DFT results

Within DFT (r2SCAN), SrHOI [P63mc] is found to have an atomic volume of 23 Å³ per atom.

NaBiSn2O6 [C2/m] was studied in DFT (PBEsol), where its atomic volume equals 16 Å³ per atom.

Within PET-MAD-S 1.6+D3(BJ) (machine-learned potential), Lu8O8H7F [R3m] is found to have an atomic volume of 12 Å³ per atom.

Within r²SCAN+rVV10, ordered Zr0.5Ti0.5Se1.5Te0.5 [Cm] ((100) biaxial strain, ε = -3%) is found to have an atomic volume of 24 Å³ per atom.

PdGaF6 [P-1] was studied in PET-MAD-S 1.6 (machine-learned potential), where its atomic volume equals 12 Å³ per atom.

Within DFT (r2SCAN), Ca2LaBiO6 [C2/m] is found to have an atomic volume of 15 Å³ per atom.

V5Se2S2 [C2/m] was studied in DFT (r2SCAN), where its atomic volume equals 15 Å³ per atom.

Within MACE-MPA-0 (machine-learned potential), NaPbCoH6 [F-43m] is found to have an atomic volume of 11 Å³ per atom.